DFT results

alpha-Al2O3, N–Hf complex (N_O–Hf_Al), charge +1, spin 1/2, about C1 symmetry, nucleus: O with 4 Al at 1.85 to 2.02 Å, 2.62 Å from the atom with the most spin | HSE06 | p-orbital spin population in the atom's PAW sphere 0.038 electrons
monoclinic HfO2, Sc–Al complex (Sc_Hf–Al_Hf), charge -1, spin 1/2, about C1 symmetry, nucleus: O with 3 Hf at 2.10 to 2.14 Å and 1 O at 2.16 Å, 2.16 Å from the atom with the most spin | HSE06 (remark: this charge is never the stable one) | p-orbital spin population in the atom's PAW sphere 0.307 electrons
monoclinic ZrO2 (P21/c), C on O's site next to Ge on Zr's site, charge +1, spin 1/2, on the O site with 4 Zr at a mean 2.21 Å, about C1 symmetry, nucleus: O with 3 Zr at 2.09 to 2.18 Å, 2.73 Å from the atom with the most spin | HSE06 (remark: this charge is never the stable one) | p-orbital spin population in the atom's PAW sphere 0.013 electrons
β-Ga2O3, Ga-site Be (Be_Ga), charge +1, spin 1, on the Ga site with 4 O at a mean 1.84 Å, about C1 symmetry, nucleus: O with 3 Ga at 1.87 to 1.99 Å, 4.65 Å from the atom with the most spin | HSE06 (remark: a lower, rearranged state exists) | p-orbital spin population in the atom's PAW sphere 0.186 electrons
quartz-type GeO2, Ge-site Mg (Mg_Ge), charge +2, spin 2, about C1 symmetry, nucleus: O with 2 Ge at 1.75 to 1.76 Å, 5.56 Å from the atom with the most spin | HSE06 (remark: a lower, rearranged state exists; the ground state is unsure) | p-orbital spin population in the atom's PAW sphere 0.024 electrons
InGaZnO4 (P2/m), F–Li complex (F_i–Li_Zn), Ga and Zn ordered in rows, charge +1, spin 3/2, about C1 symmetry, nucleus: O with 1 Ga at 1.89 Å and 2 Zn at 2.00 to 2.02 Å, 5.77 Å from the atom with the most spin | HSE06 | p-orbital spin population in the atom's PAW sphere 0.410 electrons
MgO (Fm-3m), F on O's site next to a vacancy of Mg, charge +2, spin 3/2, about C2v symmetry, nucleus: O with 6 Mg at 2.04 to 2.14 Å, 2.95 Å from the atom with the most spin, mean of 2 alike | HSE06 (remark: HSE06, which gave the structure, may spread the hole too far) | p-orbital spin population in the atom's PAW sphere 0.026 electrons
α-quartz SiO2 (P3221), S on O's site next to interstitial Cu, charge 0, spin 1/2, about C1 symmetry, nucleus: O with 2 Si at 1.62 Å, 3.21 Å from the atom with the most spin | HSE06 (remark: this charge is never the stable one) | p-orbital spin population in the atom's PAW sphere 0.002 electrons
cubic Y2O3 (Ia-3), Ca on Y's site next to a vacancy of O, charge 0, spin 1/2, on the Y site with 6 O at a mean 2.28 Å, about C1 symmetry, nucleus: O with 4 Y at 2.26 to 2.33 Å, 2.3 Å from the atom with the most spin | HSE06 | p-orbital spin population in the atom's PAW sphere 0.007 electrons
ordered Hf0.5Zr0.5O2 (Pc), Zr-site Y (Y_Zr), polar orthorhombic phase, Hf and Zr in alternate (001) planes, charge 0, spin 1/2, about C1 symmetry, nucleus: O with 2 Hf at 2.11 to 2.16 Å, 1 Y at 2.38 Å and 1 O at 2.39 Å, with the most spin | HSE06 (remark: a lower, rearranged state exists) | p-orbital spin population in the atom's PAW sphere 0.549 electrons
A-type La2O3, N–Al complex (N_O–Al_La), charge +2, spin 1/2, on the O site with 4 La at a mean 2.39 Å, about C1 symmetry, nucleus: O with 5 La at 2.42 to 2.98 Å, 3.14 Å from the atom with the most spin | HSE06 | p-orbital spin population in the atom's PAW sphere 0.019 electrons
ZnO, Li–N complex (Li_i–N_O), charge +1, spin 1/2, about Cs symmetry, nucleus: O with 4 Zn at 1.93 to 2.00 Å, 3.14 Å from the atom with the most spin | HSE06 | p-orbital spin population in the atom's PAW sphere 0.033 electrons
AlN, Li–Ge complex (Li_Al–Ge_Al), charge +1, spin 1, about C1 symmetry, nucleus: N with 3 Al at 1.89 to 1.92 Å and 1 Li at 2.17 Å, with the most spin | HSE06 (remark: the ground state is unsure) | p-orbital spin population in the atom's PAW sphere 0.501 electrons
cassiterite (SnO2), O-site C (C_O), charge +3, spin 1/2, about C1 symmetry, nucleus: O with 3 Sn at 2.04 to 2.06 Å, 2.67 Å from the atom with the most spin | HSE06 (remark: this charge is never the stable one; a lower, rearranged state exists) | p-orbital spin population in the atom's PAW sphere 0.039 electrons